Relaxed structures from a DFT study of an N vacancy near the interface of Si3N4 on GaN(1-100)

They can include metastable forms and reference structures, such as a clean host or a free molecule. Learned potentials proposed many of the starting structures, and made any amorphous part.

A periodic cell (Ga80H18N149Si50, charge +1), relaxed in r2SCAN:
297
Lattice="12.7344 0 0 0 10.3688 0 -0.7444 -0.0573 24.4299" pbc="T T T"
Ga 10.936 2.448 0.537
Ga 4.682 2.475 0.48
Ga 7.778 2.603 0.46
N 4.53 4.512 0.554
N 1.523 9.598 0.623
Ga 1.447 2.537 0.673
N 1.279 4.574 0.681
N 7.668 4.628 0.698
N 10.85 9.7 0.7
N 10.805 4.467 0.756
N 4.687 9.702 0.808
Ga 1.302 7.685 0.892
Ga 10.831 7.735 0.93
Ga 4.504 7.775 0.918
Ga 7.703 7.742 0.962
N 7.761 9.677 0.968
N 9.33 1.962 1.542
Ga 12.562 10.335 1.51
N 12.538 1.92 1.561
N 3.088 1.954 1.599
N 6.24 2.003 1.583
Ga 2.918 5.148 1.609
Ga 3.038 -0.005 1.694
Ga 9.352 0.026 1.739
Ga 12.429 5.15 1.69
Ga 6.1 5.158 1.709
Ga 9.261 5.15 1.748
Ga 6.198 0.06 1.765
N 2.908 7.088 1.78
N 6.067 7.095 1.803
N 12.43 7.112 1.812
N 9.269 7.091 1.869
Ga 12.514 2.547 3.443
Ga 9.332 2.566 3.45
N 12.533 9.722 3.408
Ga 3.014 2.573 3.461
Ga 6.176 2.581 3.464
N 2.956 4.521 3.453
N 6.117 4.524 3.513
N 9.293 4.506 3.549
N 12.484 4.501 3.505
N 2.981 9.708 3.5
N 9.349 9.724 3.547
Ga 2.931 7.744 3.591
Ga 6.111 7.766 3.61
Ga 9.303 7.763 3.645
Ga 12.48 7.765 3.603
N 6.152 9.727 3.562
N 1.392 1.939 4.37
N 4.586 1.943 4.412
N 7.754 1.941 4.409
N 10.93 1.932 4.389
Ga 1.357 5.148 4.416
Ga 4.525 5.166 4.442
Ga 1.369 10.355 4.393
Ga 10.961 10.352 4.416
Ga 4.556 -0.006 4.458
Ga 7.753 -0.007 4.462
Ga 7.708 5.165 4.47
Ga 10.903 5.15 4.461
N 1.342 7.105 4.483
N 4.52 7.117 4.497
N 7.697 7.116 4.512
N 10.901 7.106 4.514
Ga 1.381 2.565 6.242
N 1.371 9.706 6.231
Ga 4.569 2.579 6.269
Ga 7.746 2.573 6.272
Ga 10.93 2.559 6.26
N 1.374 4.517 6.257
N 4.547 4.529 6.275
N 7.717 4.52 6.291
N 10.907 4.509 6.291
Ga 1.355 7.748 6.308
Ga 10.904 7.745 6.335
Ga 4.538 7.76 6.326
Ga 7.713 7.756 6.337
N 4.545 9.715 6.275
N 7.746 9.71 6.273
N 10.95 9.702 6.252
Ga 2.947 -0.016 7.181
Ga 6.149 -0.007 7.17
N -0.203 1.922 7.185
N 2.97 1.939 7.184
N 6.154 1.946 7.209
N 9.341 1.926 7.191
Ga 9.309 5.147 7.225
Ga 12.512 5.14 7.199
Ga 2.959 5.161 7.209
Ga 6.133 5.166 7.227
N 2.945 7.114 7.22
N 6.124 7.119 7.243
N 9.302 7.1 7.234
N 12.502 7.094 7.216
Ga -0.2 10.337 7.19
Ga 9.35 10.341 7.166
Ga -0.195 2.538 9.049
Ga 2.98 2.587 9.034
Ga 9.343 2.555 9.048
N -0.213 4.488 9.031
Ga -0.247 7.728 9.042
Ga 2.949 7.76 9.046
N -0.185 9.683 9.022
N 2.958 9.715 9.01
N 6.151 9.728 8.976
N 9.342 9.682 8.975
Ga 6.162 2.596 9.068
N 2.981 4.535 9.051
N 6.143 4.539 9.062
N 9.291 4.503 9.061
Ga 9.283 7.728 9.072
Ga 6.131 7.773 9.076
Ga 4.565 0.036 9.87
Ga 7.757 -0.015 9.872
Ga 10.908 5.096 9.948
N 10.887 7.048 9.936
N 1.347 7.094 9.943
Ga 10.931 10.29 9.906
N 1.416 1.91 9.988
N 7.761 1.947 9.996
N 10.945 1.877 9.966
N 4.553 1.994 10.005
Ga 1.375 5.135 9.961
Ga 4.574 5.179 10.014
Ga 7.709 5.158 10.042
N 4.531 7.13 9.979
N 7.694 7.108 10.035
Ga 1.394 10.325 9.991
N 7.759 9.686 11.639
N 4.616 9.78 11.642
Ga 1.294 7.736 11.746
N 10.945 9.586 11.686
Ga 1.458 2.526 11.83
Ga 10.974 2.458 11.823
N 10.9 4.401 11.753
N 1.406 4.471 11.784
Ga 10.832 7.645 11.759
Ga 4.486 7.823 11.778
Ga 7.8 2.599 11.859
Ga 4.568 2.677 11.866
N 4.608 4.624 11.883
N 7.661 4.551 11.906
Ga 7.652 7.763 11.892
N 1.432 9.693 11.853
Ga 6.227 0.054 12.542
N 6.174 1.974 12.647
N -0.302 6.966 12.638
Ga 9.36 10.147 12.62
N -0.095 1.849 12.746
Ga -0.236 4.965 12.704
N 2.852 7.108 12.706
Ga -0.231 10.245 12.744
N 9.384 1.737 12.792
Ga 9.333 4.961 12.79
Ga 2.941 5.173 12.763
N 9.272 6.944 12.77
Ga 3.139 10.336 12.762
N 6.001 7.374 12.933
N 3.038 1.931 12.971
Ga 6.123 5.304 13.037
H 6.165 2.152 13.654
N 3.842 9.176 14.15
H 11.966 9.886 14.132
Si 2.668 7.992 14.23
N 8.967 9.205 14.212
N -0.307 4.04 14.344
Si -0.296 7.428 14.305
N 9.301 3.885 14.378
N 3.167 4.349 14.416
Si 9.284 7.549 14.444
Si 5.457 8.563 14.351
N 6.372 9.98 14.372
Si 9.585 2.194 14.51
Si -0.102 2.378 14.451
Si 2.921 2.66 14.635
N 1.057 8.459 14.633
N 6.027 5.001 14.994
N 10.885 7.52 14.972
N 11.173 1.78 15.131
Si 7.877 10.047 15.186
N 1.413 2.128 15.384
N 0.288 6.289 15.425
H 11.175 0.853 15.542
Si 4.481 4.424 15.517
N 8.434 6.327 15.502
N 8.588 1.232 15.634
N 2.88 7.144 15.684
N 5.584 7.578 15.748
N 4.285 2.652 15.797
Si -0.361 4.824 15.838
Si 9.186 4.686 15.861
Si 6.773 6.314 16.027
H 10.942 7.298 15.959
Si 1.279 7.438 16.101
H 7.345 3.508 16.482
N 10.783 4.857 16.523
N 7.688 9.053 16.553
Si 4.205 7.11 16.669
H 6.711 8.815 16.695
N 2.241 0.076 16.899
N 8.273 3.557 16.906
N 4.264 5.37 16.987
Si 1.629 1.72 17.111
H 1.599 4.823 17.086
N 0.652 4.478 17.209
Si 8.671 1.873 17.303
Si 4.441 2.23 17.453
N 0.829 7.987 17.604
H 9.921 9.76 17.574
N 6.616 6.264 17.903
Si 8.545 9.464 17.947
Si 1.068 9.69 17.874
N 4.813 0.593 18.01
N 12.072 9.91 17.978
N 2.862 2.476 18.128
Si 10.871 5.337 18.134
N 3.869 8.093 18.065
Si 3.464 9.839 18.088
N 0.246 1.961 18.243
Si 5.38 5.094 18.242
N 7.76 0.665 18.324
N 10.12 2.078 18.304
N 5.606 3.293 18.258
N 10.943 7.025 18.352
Si 12.124 8.192 18.52
Si 11.529 1.012 18.729
Si 0.35 3.653 18.668
H 2.309 6.223 18.938
Si 6.226 0.286 19.033
N 9.344 5.13 18.994
N 8.477 8.073 18.963
N 11.583 4.195 19.231
Si 6.872 7.521 19.278
N 2.139 9.83 19.254
Si 9.961 3.504 19.408
Si 9.552 6.84 19.401
Si 3.455 7.015 19.383
N 6.051 9.018 19.424
N 4.756 5.851 19.703
Si 2.753 2.817 19.839
Si 5.76 2.788 19.924
N 1.552 4.08 19.863
H 7.453 4.39 19.922
N -0.069 8.374 20.129
H 5.363 8.95 20.171
N 11.15 0.43 20.423
N 5.994 1.198 20.51
N 4.269 3.29 20.541
Si 1.564 8.904 20.541
N 6.907 3.876 20.62
N 2.908 7.85 20.838
N 9.434 2.815 20.931
H 12.056 3.359 20.917
N 2.088 1.759 21.001
N 9.977 6.897 21.023
N 6.868 7.238 21.01
Si 4.774 4.827 21.109
H 10.68 6.184 21.238
H 7.165 6.316 21.301
Si 11.987 9.483 21.265
H 2.766 1.121 21.397
Si 1.652 4.827 21.38
N -0.65 2.556 21.535
Si 10.62 1.699 21.563
N 3.271 5.297 21.843
Si 8.014 3.246 21.881
N 0.886 9.612 21.952
Si 0.923 2.281 22.148
N 1.001 6.262 22.146
Si 2.6 6.91 22.223
Si 5.876 1.044 22.307
Si 9.782 7.844 22.394
Si 6.899 8.308 22.44
H 11.509 3.85 22.468
N 8.508 9.053 22.646
N 11.003 9.059 22.57
N 1.242 3.856 22.677
N 5.501 4.91 22.708
N 5.666 9.636 22.662
N 8.41 4.635 22.846
N 7.119 2.124 22.911
N 11.411 4.796 22.869
N 10.143 1.332 23.203
N 4.439 1.378 23.308
Si 0.291 5.136 23.394
Si 9.842 10.033 23.399
Si 4.025 5.325 23.488
Si 6.959 5.364 23.53
Si 1.416 10.146 23.459
Si 4.018 10.077 23.506
N 0.917 1.387 23.568
Si 9.921 5.16 23.586
N 6.84 7.063 23.644
N 9.881 6.824 23.733
N 3.507 6.967 23.652
H 0.163 6.783 24.029
H 6.959 9.881 24.413

A periodic cell (Ga80H18N149Si50, charge +2, net moment 1 μB), relaxed in r2SCAN:
297
Lattice="12.7344 0 0 0 10.3688 0 -0.7444 -0.0573 24.4299" pbc="T T T"
Ga 7.778 2.646 0.441
Ga 4.653 2.483 0.486
Ga 10.91 2.461 0.54
N 4.501 4.488 0.541
Ga 1.398 2.536 0.684
N 1.239 4.569 0.689
N 7.634 4.662 0.685
N 1.277 9.588 0.735
N 10.795 9.694 0.719
N 10.77 4.468 0.758
Ga 4.303 7.793 0.777
Ga 1.169 7.66 0.912
Ga 10.766 7.73 0.947
Ga 7.646 7.751 0.934
N 7.791 9.682 0.944
N 9.299 1.981 1.543
N 12.494 1.934 1.584
N 3.062 1.955 1.604
N 6.229 2.048 1.567
Ga 2.877 5.147 1.599
Ga 12.44 10.35 1.583
Ga 2.861 0.027 1.685
Ga 6.255 0.123 1.718
Ga 12.38 5.137 1.706
Ga 6.043 5.216 1.672
Ga 9.227 5.162 1.749
N 5.934 7.201 1.713
Ga 9.343 0.052 1.764
N 2.816 7.094 1.755
N 12.341 7.087 1.847
N 9.194 7.099 1.867
N 2.923 4.538 3.443
Ga 2.982 2.592 3.471
Ga 6.144 2.625 3.461
Ga 9.301 2.588 3.458
Ga 12.477 2.56 3.465
N 9.258 4.524 3.548
N 12.449 4.506 3.52
N 6.081 4.572 3.475
N 2.958 9.713 3.456
N 12.473 9.727 3.452
N 6.103 9.76 3.481
Ga 2.885 7.745 3.572
Ga 6.047 7.794 3.56
Ga 9.255 7.777 3.645
Ga 12.427 7.768 3.625
N 9.311 9.739 3.556
Ga 1.328 -0.007 4.399
Ga 4.523 0.023 4.427
Ga 7.712 0.018 4.449
N 1.366 1.943 4.368
N 10.89 1.944 4.398
N 4.562 1.969 4.4
N 7.713 1.964 4.397
Ga 1.322 5.16 4.421
Ga 4.492 5.188 4.435
Ga 10.914 -0.004 4.454
Ga 7.671 5.193 4.462
Ga 10.865 5.162 4.473
N 1.305 7.117 4.478
N 4.478 7.139 4.472
N 7.63 7.145 4.481
N 10.844 7.116 4.523
Ga 1.356 2.575 6.248
N 1.351 9.714 6.224
N 4.521 9.732 6.239
N 7.706 9.725 6.25
Ga 4.544 2.595 6.269
Ga 7.716 2.59 6.272
Ga 10.9 2.571 6.272
N 1.35 4.526 6.254
N 4.522 4.544 6.26
N 7.686 4.538 6.277
N 10.878 4.52 6.296
Ga 1.328 7.755 6.31
Ga 4.508 7.775 6.312
Ga 7.672 7.769 6.323
Ga 10.867 7.753 6.347
N 10.916 9.71 6.271
Ga 2.928 -0.006 7.174
Ga 6.117 0.007 7.162
Ga 9.312 -0.017 7.169
N 2.949 1.948 7.177
N 9.308 1.936 7.187
N 12.507 1.929 7.182
N 6.127 1.96 7.202
Ga 12.488 5.148 7.203
Ga 2.936 5.172 7.208
Ga 6.106 5.18 7.225
Ga 9.278 5.158 7.227
N 2.921 7.125 7.211
N 6.09 7.133 7.232
N 9.259 7.112 7.227
N 12.474 7.103 7.213
Ga 12.511 10.345 7.194
Ga 2.964 2.593 9.034
N -0.228 4.494 9.031
N 2.966 4.542 9.045
Ga -0.265 7.733 9.045
Ga 2.932 7.766 9.044
N -0.199 9.688 9.019
N 2.945 9.721 8.999
N 6.131 9.735 8.964
N 9.318 9.688 8.971
Ga -0.211 2.543 9.051
Ga 6.144 2.605 9.068
Ga 9.323 2.562 9.051
N 6.127 4.547 9.055
N 9.273 4.51 9.059
Ga 9.26 7.734 9.073
Ga 6.111 7.78 9.073
Ga 4.55 0.041 9.87
Ga 7.735 -0.01 9.871
N 1.332 7.099 9.941
N 10.869 7.053 9.933
Ga 10.914 10.295 9.899
N 1.401 1.914 9.983
N 10.928 1.881 9.961
N 4.537 1.999 10.001
N 7.741 1.952 9.994
Ga 1.361 5.14 9.962
Ga 10.893 5.101 9.951
Ga 4.558 5.185 10.013
Ga 7.693 5.163 10.043
N 4.513 7.136 9.975
N 7.673 7.113 10.032
Ga 1.382 10.328 9.99
N 7.749 9.689 11.635
N 4.61 9.782 11.639
Ga 1.289 7.737 11.75
N 10.939 9.588 11.676
Ga 1.452 2.529 11.828
Ga 10.969 2.46 11.821
N 10.898 4.403 11.755
N 1.402 4.474 11.783
Ga 10.83 7.646 11.762
Ga 4.479 7.825 11.779
N 1.429 9.693 11.85
Ga 7.792 2.6 11.86
Ga 4.561 2.679 11.864
N 4.601 4.626 11.879
N 7.657 4.552 11.905
Ga 7.648 7.765 11.893
Ga 6.22 0.056 12.544
N 6.166 1.976 12.647
Ga 9.354 10.148 12.61
N -0.098 1.847 12.744
Ga -0.238 4.967 12.709
N -0.303 6.971 12.651
N 2.846 7.109 12.711
Ga -0.238 10.244 12.734
N 9.38 1.738 12.788
Ga 9.33 4.961 12.792
Ga 2.937 5.173 12.766
N 9.271 6.942 12.768
Ga 3.135 10.335 12.762
N 5.997 7.373 12.93
N 3.034 1.929 12.966
Ga 6.121 5.303 13.028
H 6.155 2.156 13.654
H 11.967 9.865 14.119
Si 2.672 7.993 14.237
N 3.848 9.175 14.151
N 8.974 9.202 14.2
Si -0.29 7.434 14.322
Si 5.463 8.56 14.349
N 9.32 3.883 14.382
N -0.278 4.036 14.35
N 3.173 4.342 14.417
Si 9.293 7.547 14.442
N 6.378 9.978 14.375
Si 9.594 2.19 14.505
Si -0.092 2.37 14.451
Si 2.927 2.651 14.63
N 1.065 8.462 14.656
N 6.038 4.992 14.984
N 10.889 7.52 14.985
N 11.181 1.774 15.128
Si 7.888 10.041 15.179
N 1.427 2.104 15.385
N 0.293 6.295 15.448
H 11.183 0.839 15.522
Si 4.494 4.413 15.509
N 8.453 6.317 15.502
N 8.604 1.225 15.632
N 2.894 7.138 15.688
N 5.602 7.571 15.745
N 4.297 2.64 15.789
Si -0.334 4.818 15.844
Si 9.215 4.68 15.868
Si 6.79 6.302 16.01
H 10.942 7.279 15.967
Si 1.296 7.436 16.12
H 7.383 3.496 16.525
N 10.811 4.848 16.535
N 7.715 9.037 16.543
Si 4.225 7.098 16.663
H 6.741 8.791 16.692
N 2.274 0.046 16.918
N 8.321 3.544 16.926
N 4.288 5.36 16.983
Si 1.658 1.689 17.105
H 1.631 4.804 17.087
N 0.683 4.457 17.211
Si 8.719 1.855 17.299
Si 4.469 2.21 17.439
H 9.972 9.738 17.532
N 0.888 7.965 17.647
N 6.651 6.246 17.892
Si 8.6 9.439 17.919
Si 1.114 9.671 17.913
N 4.857 0.575 18.004
N 12.118 9.877 18.02
N 2.893 2.439 18.131
Si 10.918 5.317 18.148
N 3.905 8.072 18.073
Si 3.507 9.82 18.096
N 0.281 1.927 18.246
N 5.643 3.279 18.229
Si 5.412 5.08 18.226
N 7.817 0.641 18.312
N 10.162 2.046 18.321
N 11.016 7 18.389
Si -0.547 8.169 18.569
Si 11.571 0.983 18.748
Si 0.385 3.617 18.66
H 2.34 6.177 18.934
N 8.539 8.053 18.945
Si 6.283 0.259 18.997
N 9.393 5.119 19.02
N 11.626 4.163 19.239
Si 6.934 7.497 19.243
N 2.2 9.825 19.29
Si 10.006 3.483 19.412
Si 9.611 6.828 19.417
Si 3.485 6.975 19.37
N 6.113 8.995 19.403
N 4.789 5.817 19.696
Si 2.786 2.757 19.844
Si 5.815 2.777 19.883
N 1.575 4.011 19.873
H 7.498 4.389 19.892
H 5.38 8.908 20.102
N 0.01 8.379 20.182
N 11.213 0.403 20.464
N 6.071 1.186 20.476
N 4.318 3.232 20.525
N 6.956 3.865 20.587
Si 1.645 8.893 20.583
N 2.954 7.799 20.838
N 9.483 2.803 20.942
H -0.61 3.295 20.919
N 2.141 1.719 21.048
N 10.073 6.907 21.031
N 6.939 7.216 20.98
Si 4.788 4.782 21.084
H 10.778 6.191 21.232
H 7.158 6.274 21.274
Si 12.072 9.475 21.32
Si 1.656 4.743 21.39
H 2.831 1.101 21.456
Si 10.656 1.679 21.584
N -0.606 2.519 21.571
N 3.274 5.216 21.811
Si 8.06 3.262 21.858
N 0.998 6.188 22.129
N 1.015 9.531 22.066
Si 5.975 1.08 22.232
Si 0.961 2.217 22.191
Si 2.596 6.831 22.183
Si 9.879 7.838 22.405
Si 7.014 8.278 22.399
H 11.504 3.819 22.453
N 8.594 9.036 22.616
N 11.09 9.061 22.634
N 5.821 9.647 22.645
N 1.266 3.799 22.724
N 5.514 4.878 22.686
N 8.419 4.647 22.836
N 7.169 2.146 22.894
N 11.407 4.757 22.874
N 10.163 1.324 23.222
N 4.508 1.38 23.272
Si 0.285 5.089 23.392
Si 9.879 10.027 23.416
Si 4.021 5.252 23.453
Si 6.961 5.367 23.506
N 0.941 1.327 23.619
Si 9.926 5.157 23.585
N 3.505 6.871 23.598
N 6.865 7.067 23.615
N 9.918 6.819 23.742
Si 1.281 10.051 23.652
Si 4.484 10.119 23.699
H 0.146 6.797 24.003
N 2.97 9.562 24.346
H 7.07 9.891 24.391

A periodic cell (Ga80H18N149Si50, charge +3), relaxed in r2SCAN:
297
Lattice="12.7344 0 0 0 10.3688 0 -0.7444 -0.0573 24.4299" pbc="T T T"
Ga 4.622 2.465 0.453
Ga 7.752 2.626 0.454
N 4.507 4.49 0.529
Ga 1.316 2.51 0.648
Ga 10.883 2.478 0.567
N 4.619 9.647 0.627
N 1.225 4.553 0.697
N 7.654 4.638 0.683
N 1.288 9.542 0.67
N 10.793 9.716 0.738
N 10.771 4.479 0.759
Ga 1.211 7.61 0.927
Ga 4.448 7.717 0.893
Ga 7.672 7.739 0.962
Ga 10.793 7.734 0.99
N 7.712 9.68 0.964
N 3.006 1.924 1.49
N 6.179 1.991 1.534
N 9.271 1.97 1.544
N 12.453 1.917 1.615
Ga 2.879 5.12 1.601
Ga 2.909 10.351 1.551
Ga 6.076 5.145 1.698
Ga 12.38 5.133 1.728
Ga 12.429 10.342 1.678
Ga 9.29 0.042 1.779
Ga 6.154 0.069 1.785
Ga 9.232 5.149 1.766
N 2.859 7.073 1.755
N 6.031 7.088 1.767
N 9.226 7.091 1.873
N 12.369 7.083 1.869
Ga 2.956 2.548 3.422
N 2.919 4.496 3.428
N 2.928 9.706 3.388
Ga 6.124 2.579 3.458
Ga 9.286 2.568 3.474
Ga 12.461 2.55 3.491
N 6.083 4.516 3.493
N 12.444 4.493 3.531
N 6.091 9.709 3.526
N 12.465 9.699 3.486
N 9.258 4.503 3.554
Ga 2.889 7.74 3.574
Ga 6.068 7.742 3.599
N 9.3 9.717 3.56
Ga 12.437 7.74 3.657
Ga 9.262 7.756 3.666
N 1.357 1.923 4.355
N 4.53 1.929 4.367
N 7.696 1.931 4.393
N 10.873 1.924 4.408
Ga 1.329 5.136 4.426
Ga 4.484 5.151 4.433
Ga 1.342 10.343 4.394
Ga 4.485 10.351 4.42
Ga 10.861 5.143 4.491
Ga 7.67 5.157 4.478
N 1.319 7.094 4.483
N 4.476 7.106 4.471
N 7.649 7.109 4.503
N 10.849 7.096 4.536
Ga 10.896 10.349 4.474
Ga 7.698 10.354 4.469
Ga 1.354 2.555 6.247
N 1.349 9.695 6.218
N 4.503 9.706 6.233
Ga 4.529 2.568 6.254
Ga 7.705 2.565 6.277
Ga 10.892 2.553 6.286
N 1.348 4.505 6.254
N 4.516 4.517 6.255
N 7.685 4.511 6.287
N 10.875 4.5 6.306
Ga 1.331 7.737 6.318
Ga 4.504 7.749 6.316
Ga 7.676 7.746 6.342
N 7.703 9.7 6.263
N 10.909 9.69 6.28
Ga 10.867 7.734 6.363
Ga 6.104 -0.017 7.159
N 2.942 1.927 7.173
N 6.111 1.936 7.191
N 9.298 1.917 7.191
N 12.504 1.912 7.179
Ga 9.274 5.139 7.239
Ga 12.488 5.131 7.208
Ga 2.934 5.151 7.211
Ga 6.1 5.157 7.227
N 2.921 7.103 7.215
N 6.086 7.109 7.232
N 9.261 7.091 7.239
N 12.476 7.086 7.215
Ga 2.921 10.343 7.18
Ga 9.305 10.333 7.181
Ga 12.51 10.328 7.194
Ga 2.96 2.58 9.033
N -0.23 4.481 9.033
N 2.964 4.527 9.046
Ga -0.264 7.721 9.048
Ga 2.931 7.752 9.047
N -0.2 9.676 9.018
N 2.941 9.707 9.001
N 6.125 9.72 8.961
N 9.316 9.674 8.979
Ga -0.212 2.531 9.052
Ga 9.318 2.549 9.056
Ga 6.136 2.589 9.064
N 6.122 4.531 9.055
N 9.271 4.495 9.066
Ga 9.259 7.721 9.082
Ga 6.108 7.766 9.074
Ga 4.546 0.03 9.869
Ga 7.729 -0.021 9.869
N 10.869 7.043 9.935
N 1.332 7.088 9.941
Ga 10.913 10.286 9.9
N 1.399 1.904 9.984
N 7.733 1.941 9.992
N 10.925 1.872 9.961
N 4.532 1.987 10
Ga 1.36 5.129 9.964
Ga 10.891 5.091 9.953
Ga 4.556 5.174 10.014
Ga 7.687 5.152 10.044
N 4.513 7.123 9.976
N 7.669 7.102 10.034
Ga 1.38 10.319 9.991
N 7.747 9.683 11.635
N 4.61 9.777 11.639
Ga 1.29 7.734 11.747
N 10.94 9.585 11.678
Ga 1.451 2.524 11.828
Ga 10.969 2.457 11.819
N 10.896 4.4 11.757
N 1.4 4.469 11.786
Ga 10.83 7.644 11.76
Ga 4.482 7.821 11.776
Ga 7.787 2.597 11.856
Ga 4.56 2.674 11.862
N 7.654 4.548 11.907
N 4.601 4.62 11.88
Ga 7.645 7.761 11.891
N 1.428 9.69 11.851
Ga 6.22 0.055 12.54
N 6.164 1.973 12.645
N -0.303 6.969 12.645
Ga 9.353 10.15 12.604
N -0.099 1.847 12.747
Ga -0.24 4.967 12.707
N 2.85 7.106 12.703
Ga -0.237 10.243 12.735
N 9.377 1.74 12.785
Ga 9.328 4.963 12.789
Ga 2.938 5.171 12.763
N 9.268 6.945 12.768
Ga 3.135 10.335 12.76
N 5.997 7.372 12.935
N 3.034 1.93 12.971
Ga 6.119 5.301 13.027
H 6.154 2.152 13.652
N 3.852 9.178 14.15
H 11.968 9.861 14.121
Si 2.682 7.993 14.221
N 8.981 9.216 14.203
Si -0.29 7.44 14.311
Si 5.467 8.565 14.346
N 9.313 3.889 14.384
N -0.289 4.042 14.354
N 3.172 4.351 14.421
Si 9.293 7.558 14.437
N 6.38 9.983 14.373
Si 9.592 2.197 14.497
Si -0.098 2.377 14.45
Si 2.926 2.66 14.629
N 1.074 8.461 14.637
N 6.034 5.002 14.992
N 10.89 7.527 14.978
N 11.176 1.777 15.128
Si 7.888 10.054 15.174
N 1.423 2.123 15.388
N 0.29 6.303 15.444
H 11.177 0.829 15.491
Si 4.49 4.427 15.515
N 8.45 6.329 15.501
N 8.595 1.246 15.629
N 2.905 7.14 15.678
N 4.288 2.655 15.802
Si -0.339 4.828 15.844
N 5.61 7.587 15.754
Si 9.208 4.696 15.859
Si 6.789 6.312 16.003
H 10.942 7.274 15.956
Si 1.308 7.441 16.091
N 10.8 4.867 16.535
N 7.724 9.054 16.544
H 7.36 3.569 16.631
Si 4.228 7.115 16.662
H 6.753 8.791 16.688
N 2.293 0.079 16.906
N 8.326 3.58 16.959
N 4.291 5.38 16.995
Si 1.662 1.72 17.102
H 1.637 4.816 17.071
N 0.689 4.479 17.211
Si 8.711 1.882 17.285
Si 4.464 2.228 17.446
H 9.983 9.785 17.51
N 0.901 7.998 17.607
N 6.662 6.262 17.902
Si 8.615 9.476 17.906
Si 1.127 9.699 17.88
N 4.863 0.589 18.006
N 12.127 9.915 17.982
Si 10.899 5.364 18.136
N 3.909 8.087 18.079
Si 3.515 9.836 18.085
N 0.279 1.959 18.246
N 2.893 2.451 18.153
N 5.635 3.303 18.239
Si 5.412 5.108 18.238
N 7.826 0.668 18.307
N 10.16 2.088 18.3
N 11.008 7.044 18.344
Si -0.546 8.199 18.483
Si 11.559 1.027 18.69
Si 0.382 3.651 18.662
H 2.334 6.193 18.939
Si 6.296 0.268 18.978
N 8.569 8.106 18.953
N 9.397 5.202 19.076
N 11.613 4.21 19.217
Si 6.975 7.51 19.228
N 2.201 9.839 19.273
Si 9.985 3.531 19.391
Si 9.657 6.909 19.443
Si 3.481 6.988 19.374
N 6.142 9.003 19.409
N 4.79 5.841 19.72
Si 2.77 2.753 19.867
Si 5.795 2.798 19.883
N 1.569 4.022 19.897
H 7.448 4.438 19.91
N 0.006 8.376 20.105
H 5.38 8.906 20.073
N 11.139 0.406 20.42
N 6.088 1.207 20.452
Si 1.634 8.902 20.548
N 4.303 3.239 20.554
N 6.905 3.916 20.608
H 12.041 3.375 20.829
N 2.929 7.808 20.85
N 9.423 2.827 20.901
N 10.299 7.107 21.017
N 7.058 7.208 20.969
N 2.085 1.717 21.059
Si 4.8 4.795 21.102
H 11.069 6.442 21.14
Si 12.046 9.507 21.16
H 7.164 6.248 21.262
H 2.699 1.011 21.436
N 12.064 2.561 21.432
Si 1.67 4.721 21.425
Si 10.597 1.717 21.539
Si 8.036 3.302 21.854
N 3.278 5.23 21.85
N 0.972 9.573 21.982
Si 0.846 2.208 22.14
Si 6.001 1.096 22.183
N 0.997 6.164 22.166
Si 2.585 6.843 22.205
H 11.486 3.826 22.397
Si 7.149 8.259 22.38
Si 10.046 7.879 22.472
N 8.754 9.053 22.591
N 5.957 9.635 22.615
N 1.248 3.747 22.739
N 5.526 4.943 22.705
N 8.437 4.685 22.826
N 11.32 9.259 22.781
N 7.139 2.182 22.888
N 11.411 4.735 22.872
N 4.5 1.298 23.211
N 10.102 1.393 23.2
Si 0.279 5.053 23.411
N 0.517 1.301 23.54
Si 4.036 5.31 23.475
Si 6.985 5.382 23.522
Si 0.309 10.006 23.46
Si 9.881 10.109 23.461
Si 9.95 5.165 23.585
N 3.511 6.953 23.616
N 6.968 7.09 23.624
Si 4.583 10.046 23.574
N 10.05 6.839 23.761
H 0.138 6.782 24.016
H 7.009 9.894 24.414
